[DFT (r2SCAN)] LaSc3As2P2 in Cmm2, 2 + 2 superlattice: E_f = -1.62 eV per atom
[DFT-PBEsol] CsGdSeS in P2/c, 2 + 2 superlattice: average distance between S and its 3 nearest neighbours = 2.771 Å, average distance between Se and its 3 nearest neighbours = 2.894 Å